Calculated properties

At the r2SCAN+rVV10 level, KZnGaBr4 (P21/m) shows an energy offset between the first and second valence bands of 0.00 eV.
According to r2SCAN, Ba2Ni5Zn12 (R-3m) has a 5p-projected electron count per Ba site in the occupied bands of 6.0, an EF-referenced center of mass of the occupied Ba 5p partial DOS of -13.61 eV, a 3d-projected electron count per Ni site in the occupied bands of 9.1, an EF-referenced center of mass of the occupied Ni 3d partial DOS of -1.69 eV, a 3d-projected electron count per Zn site in the occupied bands of 10 and an EF-referenced center of mass of the occupied Zn 3d partial DOS of -7.48 eV.
At the r2SCAN level, MgNi2Sn (P63/mmc) shows a G of 61.3 GPa, a Young's modulus of elasticity of 158 GPa, a Poisson's ratio of 0.29, a mass per unit volume of 7.28 g cm⁻³, a bulk modulus of 122 GPa and an A^U of 0.41.
According to r2SCAN, Sc6Sn2O (P-3m1) has a free-carrier plasma energy without interband screening of 2.35 eV, a lowest bare plasma energy over all polarisations of 1.97 eV, an energy of the lowest plasmon mode of 14.29 eV, a solar absorptivity of the opaque material of 54 %, a T_vis of a 10 nm film of 32 % and a width of the hyperbolic frequency range of 0.00 eV.